Ti₃HgN₂ (P6₃/mmc) | DFT-r2SCAN | calculated VBM–CBM gap: 0.00 eV
ThCo2Ni3 (Cmmm), (131) surface | DFT-r2SCAN | γ_surf: 2.04 J m⁻²
red lead (P4₂/mbc) | r²SCANh | enthalpy of formation: -1.14 eV per atom [experiment: formation enthalpy -723.9 kJ/mol (298 K)]
GaMnSbO₅ (Pbam) | r²SCAN+U | magnetization M: 0.00 μB per atom
AuCa₄ (C2/m) | DFT-r2SCAN | bulk elastic modulus: 24 GPa
Fe5Pd7 (C2/m), (311) surface | DFT-r2SCAN | work function φ: 4.70 eV
Dy2HfS5 (Pnma) | DFT-HSE06 (remark: 4f levels left out) | calculated VBM–CBM gap: 2.00 eV
cerium(IV) germanate (I4₁/amd) | DFT-HSE06 | highest Γ-point phonon frequency without LO–TO splitting (HSE06): 847 1/cm | HSE06-calculated scattering efficiency S of the strongest Raman band above 50 cm⁻¹: 422.7 10⁻⁹ per cm and steradian | HSE06 Raman efficiency summed over all non-longitudinal modes above 50 cm⁻¹: 1261.4 10⁻⁹ per cm and steradian | strongest-peak-to-total Raman area ratio A_peak/A_total (HSE06): 34 % | HSE06 Raman shift of the most intense line: 773 1/cm
Nb₆Mn₃O₁₁ (P-3m1) | Meep, on r²SCAN+U with the gap of HSE06 | wire-grid polarizer extinction ratio at 193 nm: 29.9 dB | WGP transmittance at 193 nm: 29 %
YAl (Pm-3m), (310) surface | DFT-r2SCAN | γ_surf: 1.34 J m⁻²
MnVP₄O₁₄ (P1) | r²SCAN+U | phonon mean free path at 50% cumulative lattice thermal conductivity at 300 K (BTE, r2SCAN+U): 14.7 nm | 4-phonon to total scattering rate ratio τ_4ph⁻¹/τ_tot⁻¹ for heat-carrying modes (phonon BTE, r2SCAN+U, 300 K): 21.4 %
Pt2SeS (P-4m2) | r²SCANh | volume per atom: 20.0 Å^3/atom
RhBiS (P2₁3) | DFT-HSE06 | calculated VBM–CBM gap: 0.95 eV
Al₄PdSi (R-3m) | DFT-r2SCAN | enthalpy of formation: -0.31 eV per atom
K₂GeSi₆O₁₅ (Cc) | a fit to the RPA's screening (on r²SCAN's bands) | range-separation parameter μ: 1.38 Å⁻¹
TiCuGa2 (P4/mmm), (101) surface | DFT-r2SCAN | γ_surf: 1.76 J m⁻²
Cu₂CeK₂S₄ (C2/m) | DFT-r2SCAN | bulk elastic modulus: 42 GPa
Al₄PbO₈ (C2/m) | DFT-HSE06 | volume per atom: 10.9 Å^3/atom
Mg2HgTe3 (Imm2) | DD-r²SCANH with spin-orbit coupling | difference between the lowest direct and fundamental band gaps (E_dir − Eg) in DD-r2SCANH: 0.00 eV
InMgF₅ (C2/c) | DFT-HSE06 | lattice thermal conductivity along the most conductive direction at 300 K from the Boltzmann transport equation with HSE06: 4.17 W m⁻¹ K⁻¹
ZrPbO₄ (Pnc2) | DFT-r2SCAN | volume per atom: 13.0 Å^3/atom
LaTa2O6 (C2/m) | DFT-r2SCAN | plasma energy along the a direction: 0.73 eV | unscreened plasma frequency along b: 4.06 eV | plasma frequency for light polarized along c: 0.31 eV
Co₁₁Lu₃B₄ (P6/mmm) | time-dependent r²SCAN | main peak position of the TDDFT energy-loss function: 21.5 eV
barium polonide (Fm-3m) | DFT-r2SCAN | magnetization M: 0.00 μB per atom